Q: What does r²SCAN give for Sc4ZrCu5 (P4/mmm)?
A: The lattice parameter along the a axis is 3.224 Å and the c-axis lattice parameter is 16.38 Å.

Task: estimate the HSE06 result for a ruthenium atom occupying a zirconium lattice site in tetragonal zirconia (1 in 16).
Answer: lattice parameter along the a axis 3.593 Å, c-axis lattice parameter 5.258 Å, average distance from the dopant site to its 4 nearest neighbors 1.949 Å and ΔV/V (per-atom volumes) 1.383 %